Calculated properties

1. YScInGaN4 (space group Pm, monoclinic): PET-MAD-S 1.6 (machine-learned potential) bulk modulus 136 GPa
2. LaIr3Zn2 (space group P6/mmm, hexagonal): GGA-PBEsol bulk modulus 184 GPa